Simulation summary

formula  system  theory  remark  QTAIM charge on the reacting O atom at the transition state [e]  QTAIM charge on the reacting Si atom at the transition state [e]
SiO₂(101) (α-cristobalite, 4.9 single silanols/nm²)  reaction O-H* + SiHMe3 → O-SiMe3* + H2 (first ligand exchange), simulation cell of area 1.63 nm²  r2SCAN+rVV10  charges from the smooth valence density  -1.52  2.79